Calculations on FeRbF₆ [R3̄m] with B3LYP yield a lowest ω_opt(Γ) (< 0 if imaginary) of 13.35 cm^-1.

Calculations on Al₂In₃As₅ [I4̄m2] with r2SCAN yield a lowest ω_opt(Γ) (< 0 if imaginary) of 47.65 cm^-1, a lattice thermal conductivity (κ_xx + κ_yy + κ_zz)/3 at 300 K of 15.83 W/mK, a lattice thermal conductivity κ_⊥ (normal to c) at 300 K of 18.67 W/mK and a directionally averaged lattice thermal conductivity at 300 K without isotope scattering of 15.85 W/mK.

With SevenNet-0 (machine-learned potential), we obtain for Ni₈CrV [P4/m] ((001) plane strained biaxially by -1.2%) a lowest ω_opt(Γ) (< 0 if imaginary) of 143.8 cm^-1.

Calculations on AlTlZnSe₃Te [P1] with B3LYP yield a lowest ω_opt(Γ) (< 0 if imaginary) of 58.79 cm^-1.